DFT results

cubic F2Sr (space group Fm-3m), under an applied pressure of 15 GPa by HSE06+D3(BJ) → calculated minimum direct energy gap 10.11 eV